Simulation summary

Crystal	Symmetry	Case	Functional	Remark	Result
TiN	Fm-3m	Nb_Ti at the unstable stacking fault along the 1/2[1-10] slip path on (110)	r²SCAN	-	Bader charge on Nb at the site closest to the fault plane 1.74 e; nearest-neighbour distance of Nb at the site closest to the fault plane 2.035 angstrom; Bader charge on Nb in the bulk-like region far from the fault 1.90 e; distance between Nb and its closest neighboring atom, far from the fault 2.162 angstrom; ΔV_rel at a site remote from the fault plane 2.8 Å^3
amorphous InGaZnO4	-	Ga atom (bonded to 4 O at 1.82 to 1.91 Å), defect-free, quenched sample 2	LAK on r²SCAN geometries	such values missed their lab check; a learned potential made the glass; the sign means little, as η is near 1	⁷¹Ga quadrupole coupling constant (C_Q) 8.6 MHz
a-Al2O3 with an OH site density of 7.2 sites/nm²	-	reaction [C6H6N]* + MoOCl4 → Cl* + [C6H6N]MoOCl3 at a full inhibitor layer of aniline (bound by aniline + OH* → C6H6N* + H2O; 4.5 per nm²), 1.11 nm² cell	rev-vdW-DF2//r²SCAN+rVV10	not checked against measurements; in the adsorbed product the ligand only bridges to the surface; one patch of a glass that a learned potential made; the slab has a lower form	ΔE, separated reactants → adsorbed products 2.67 eV
amorphous C96H54 (a-C:H, [H] = 36 at.%)	-	one NO molecule	transition-state theory on rev-vdW-DF2 on r²SCAN+rVV10 geometries	not checked against measurements; the glass is a bond-switching model; the search can miss sites where the gas takes an electron or reacts; may hold only below about 10^5 Pa; uncertain by an order of magnitude or more; a real film may be far more permeable; in some cells a lower path may be missing, or the barrier is only a lower bound for its path, or the gas reacts beyond the saddle	log10 permeability in mol/(m s Pa) at 25 °C (dilute-gas limit, median of 5 cells) -37.9